Formula & Case & Method & Remark & E$_{B}$(W 4f7/2) (E$_{F}$ = 0, calibrated to one experimental line) [eV] & W 4f7/2 chemical shift referenced to the substrate's own W 4f7/2 line [eV] & W 4f7/2 initial-state shift vs. the substrate line [eV] & W 4f7/2 XPS shift due to final-state effects, measured from the substrate's own peak [eV] \\
\hline
bare W(110) & surface W atom (bonded to 10 W, and to B of the adsorbate; level with the adsorbate-free surface's top heavy atom) beside the adsorbed product of the step B2H6 → H* + B2H5* (B2H6 dissociates at its B-H bond), coverage 0.88 per nm² & r2SCAN ΔSCF on r2SCAN+rVV10 geometries & its lab check passed, but had no case like this; the product may have lower forms & 31.14 & -0.25 & -0.11 & -0.14 \\